DFT results

Formula  Space group  Functional  Mean imaginary relative permittivity ε″ due to interband transitions in the 800–2500 nm range  Spectrally averaged (700–1350 nm) volume-normalised absorption of a small nanosphere in water [μm² per μm³]  Spectrally averaged (400–700 nm) volume-normalised absorption of a small nanosphere in water [μm² per μm³]
VRuRh3Ir  Amm2  DFT-r2SCAN  92.7  1.9  6.1
Ni2H  Pnnm, #58  DFT-r2SCAN  35.5  4.7  21.2
IrLaCa3  P4/mmm, #123  DFT-r2SCAN  25.8  6.8  30.0
Hf2ZnS4  P-3m1, #164  DFT-r2SCAN  8.1  21.0  9.7